DFT results

ScRu2Sb2 (I4/mmm, #139) was studied in PET-MAD-S 1.6 (machine-learned potential), where its elastic tensor component C44 equals 13.57 GPa, its νH equals 0.400, its longitudinal wave velocity of the polycrystalline aggregate equals 4.586 km s⁻¹, its speed of sound (shear waves, polycrystal) equals 1.876 km s⁻¹ and its θD^el equals 231.0 K.

NiSnN2 (I-42d, #122) was studied in MACE-MPA-0 (machine-learned potential), where its elastic tensor component C44 equals 37.11 GPa, its νH equals 0.397, its longitudinal wave velocity of the polycrystalline aggregate equals 4.596 km s⁻¹, its speed of sound (shear waves, polycrystal) equals 1.897 km s⁻¹ and its θD^el equals 274.1 K.

Within MACE-MPA-0 (machine-learned potential), CsCoS2 (R3m, #160) is found to have an elastic tensor component C44 of 28.80 GPa, a νH of 0.261, a longitudinal wave velocity of the polycrystalline aggregate of 4.609 km s⁻¹, a speed of sound (shear waves, polycrystal) of 2.622 km s⁻¹ and a θD^el of 313.9 K.

Within GGA-PBEsol, Al3B3P4As2 (P3m1) is found to have an elastic tensor component C44 of 48.61 GPa, a νH of 0.253, a Vickers hardness predicted by an empirical model of 9.061 GPa, a longitudinal wave velocity of the polycrystalline aggregate of 7.476 km s⁻¹, a speed of sound (shear waves, polycrystal) of 4.301 km s⁻¹ and a θD^el of 558.4 K.

Within MACE-MPA-0 (machine-learned potential), YTi2Co2 (I4/mmm, #139) is found to have an elastic tensor component C44 of 49.49 GPa, a νH of 0.325, a longitudinal wave velocity of the polycrystalline aggregate of 5.623 km s⁻¹, a speed of sound (shear waves, polycrystal) of 2.867 km s⁻¹ and a θD^el of 370.4 K.

Within r2SCAN meta-GGA, Mg6SnAl (P4/mmm, #123) (remark: doubtful: the k-mesh, or the interpolation on it, may be too coarse) is found to have an elastic tensor component C44 of 22.58 GPa.

Within PET-OMat-S (machine-learned potential), WTaCo8Al2 (P3m1) is found to have an elastic tensor component C44 of 59.15 GPa, a νH of 0.318, a longitudinal wave velocity of the polycrystalline aggregate of 5.444 km s⁻¹, a speed of sound (shear waves, polycrystal) of 2.812 km s⁻¹ and a θD^el of 408.1 K.

Ti5PbSi2 (I4/mcm) was studied in SevenNet-0 (machine-learned potential), where its elastic tensor component C44 equals 34.42 GPa, its νH equals 0.326, its longitudinal wave velocity of the polycrystalline aggregate equals 4.932 km s⁻¹, its speed of sound (shear waves, polycrystal) equals 2.508 km s⁻¹ and its θD^el equals 324.4 K.

CuGeO3 (R3c, #161) was studied in SevenNet-l3i5 (machine-learned potential), where its elastic tensor component C44 equals 18.22 GPa, its νH equals 0.406, its longitudinal wave velocity of the polycrystalline aggregate equals 6.274 km s⁻¹, its speed of sound (shear waves, polycrystal) equals 2.498 km s⁻¹ and its θD^el equals 392.8 K.

Al6N4PAs (P3m1) (on the lattice of Ga6N4PAs) was studied in SevenNet-0 (machine-learned potential) (remark: doubtful: it relaxed to a cell whose proportions differ from the given one's by over 8%), where its elastic tensor component C44 equals 42.08 GPa, its νH equals 0.267, its longitudinal wave velocity of the polycrystalline aggregate equals 6.791 km s⁻¹, its speed of sound (shear waves, polycrystal) equals 3.828 km s⁻¹ and its θD^el equals 519.6 K.

Within MACE-MPA-0 (machine-learned potential), ScAlSi2 (P-3m1, #164) is found to have an elastic tensor component C44 of 41.44 GPa, a νH of 0.342, a longitudinal wave velocity of the polycrystalline aggregate of 6.510 km s⁻¹, a speed of sound (shear waves, polycrystal) of 3.193 km s⁻¹ and a θD^el of 407.4 K.

Within MACE-MPA-0 (machine-learned potential), SrFeAlSe4 (P4/nbm, #125) is found to have an elastic tensor component C44 of 9.95 GPa, a νH of 0.304, a longitudinal wave velocity of the polycrystalline aggregate of 3.190 km s⁻¹, a speed of sound (shear waves, polycrystal) of 1.692 km s⁻¹ and a θD^el of 187.3 K.